Calculated properties

Task: estimate the transition-state theory on rev-vdW-DF2//r2SCAN+rVV10 (no better than guessing on published processes) result for the initial uptake of bis(ethylcyclopentadienyl)ruthenium after the inhibitor (diethylamino)trimethylsilane (100 Pa; a layer with a one-molecule gap in each cell wherever it stays, which leaves SiOCH with none) on bare Cu(111) against SiOCH (modelled by methylated amorphous SiO₂ with 2.8 Si-CH₃ and 1.4 OH per nm²) (under 10 Pa of precursor) (remark: this method missed its lab check on sticking probabilities; first steps on ideal surfaces, not a film's selectivity; one patch of a glass that a learned potential made; the limits are for a further step that takes 1 s or no time; the slab may have a lower form; this approach missed its lab check on selectivity; uptake on Cu(111) may be too high; uptake on SiOCH may be too high).
Answer: lower bound on log10(r_uptake on Cu(111) / r_uptake on SiOCH) at 150 °C 12.1, lower bound on log10(r_uptake on Cu(111) / r_uptake on SiOCH) at 250 °C 11.2, lower bound on log10(r_uptake on Cu(111) / r_uptake on SiOCH) at 350 °C 8.9, upper bound on log10 of the uptake-rate ratio, Cu(111) to SiOCH, at 150 °C 17.2, upper bound on log10 of the uptake-rate ratio, Cu(111) to SiOCH, at 250 °C 13.0 and upper bound on log10 of the uptake-rate ratio, Cu(111) to SiOCH, at 350 °C 10.4